DFT results

According to rev-vdW-DF2//r2SCAN+rVV10, the etch step (*O)SiF3 + HCOOH(g) → *OH + SiF3(OCHO)(g) (HCOOH breaking the last Si-O back bond; once the site has reacted with 2 HF) on SiO2(101) surface in the α-cristobalite phase with a silanol number of 4.9 OH/nm² (single silanols) (1.63 nm² cell) (remark: r2SCAN+rVV10 missed its lab check on barriers; a higher saddle may lie on the way; the saddle covers only a later part of the step; the saddle covers only part of the step; the saddle may be that of another motion) has a reverse activation energy relative to the adsorbed products of 0.49 eV.